{"compound": "RaBa2O2Te", "space_group": "Immm", "system": "temperature: 1200", "method": "self-consistent phonons (a learned potential corrected by PBEsol, on DFT's structure as the potential relaxed it when warm)", "lowest static frequency in the superlattice at 1200 K by SCPH in a potential corrected to PBEsol [cm⁻¹]": 6, "static frequency of the softest mode that doubles the cell at 1200 K by SCPH in a potential corrected to PBEsol [cm⁻¹]": 25, "static frequency of the lowest optical mode at Γ at 1200 K by SCPH in a potential corrected to PBEsol [cm⁻¹]": 38, "static frequency of the lowest optical mode at Γ, if it's polar, at 1200 K by SCPH in a potential corrected to PBEsol [cm⁻¹]": 38, "anharmonicity σ at 1200 K by SCPH as relaxed by a learned potential corrected to PBEsol": 0.59, "volume at 1200 K by SCPH in a potential corrected to PBEsol [Å³ per atom]": 30.06}